Computed values

InPSi (R3m, rhombohedral) / SCAN / ΔEf -0.16 eV per atom
CdPbTe2 (C2/m, monoclinic) / GGA-PBEsol / ΔEf -0.31 eV per atom
GeInO3 (P-31m, trigonal) / PBEsol+D3 (remark: doubtful: it includes the strain energy of another functional's geometry) / ΔEf -1.57 eV per atom
BGa5P4Sb2 (P3m1, trigonal) / r²SCAN / ΔEf -0.12 eV per atom
Ba5Cd8La2Sr (I4/mmm, tetragonal) / WC (remark: doubtful: it includes the strain energy of another functional's geometry) / ΔEf -0.32 eV per atom
ordered In0.5Sc0.5N (P-3m1, trigonal) / r2SCAN+rVV10 / ΔEf -1.10 eV per atom
NbS6Ta2 (P-31m, trigonal) / MACE-MPA-0 (machine-learned potential) (remark: doubtful: it includes the strain energy of another functional's geometry) / ΔEf -1.01 eV per atom
CuGe2InO6 (R3, rhombohedral) / GGA-PBEsol / ΔEf -1.47 eV per atom
CdMgSTe (Amm2, orthorhombic) / vdW-DF-cx (remark: doubtful: it includes the strain energy of another functional's geometry) / ΔEf -0.77 eV per atom
Al3Co3Ti2 (R-3m, rhombohedral) / PET-OMat-S (machine-learned potential) / ΔEf -0.34 eV per atom
Ga2Ru2Sr (I4/mmm, tetragonal) / LDA / ΔEf -0.22 eV per atom
Ni2Si2V (I4/mmm, tetragonal) / GGA-PBEsol / ΔEf -0.45 eV per atom
HgF (P63mc) / rev-vdW-DF2 / ΔEf -0.95 eV per atom; vs experiment: Hg2F2 (I4/mmm): formation enthalpy = -485 kJ/mol (298 K)
NbCr3C4 (Fmm2) / r²SCAN / ΔEf 0.04 eV per atom
CoGe3Pd3Zr2 (Amm2, orthorhombic) / SOGGA (remark: doubtful: it includes the strain energy of another functional's geometry) / ΔEf -0.69 eV per atom
Ag4Mg2Sr (I4/mmm, tetragonal) / GGA-PBEsol / ΔEf -0.24 eV per atom
ZnNi5 (R32) / HSE06 (remark: doubtful: it includes the strain energy of another functional's geometry) / ΔEf -0.02 eV per atom
Al2Ga4N5P (Cm, monoclinic) / LDA (remark: doubtful: it includes the strain energy of another functional's geometry) / ΔEf -0.76 eV per atom
Mg2Pd3Pt9Sc2 (Cm, monoclinic), Cm order with 42% unlike pairs / GGA-PBEsol / ΔEf -0.78 eV per atom
Cd4GaN2Zn (P-6m2, hexagonal) / PET-OMat-S (machine-learned potential) / ΔEf 0.46 eV per atom
CuI6Pt (C2/m, monoclinic) / PET-MAD-S 1.6 (machine-learned potential) (remark: doubtful: it includes the strain energy of another functional's geometry) / ΔEf -0.31 eV per atom
HgSnTe4Zn2 (C2/m, monoclinic) / LDA (remark: doubtful: it includes the strain energy of another functional's geometry) / ΔEf -0.17 eV per atom
In4Se8Sn (R3m, rhombohedral) / PET-OMAD-S (machine-learned potential) / ΔEf -0.45 eV per atom
GaSc4N5 (R-3m) / r²SCAN / ΔEf -1.80 eV per atom